First-principles data

Crystal  Space group  System  Theory  Volume [Å³/atom]
Mo6SbS8  R-3  +3% biaxial strain in the (0001) plane  GGA-PBEsol  18.5
Al2CoNi  P4/mmm, no. 123  at a pressure of 12 GPa  MACE-MPA-0 (machine-learned potential)  11.1
ScCu2  I4/mmm  at 5 GPa  RPBE  15.0
GeO4Ti  P-3m1, no. 164  uniaxial strain ε = +0.75% along [11-20]  GGA-PBEsol  22.6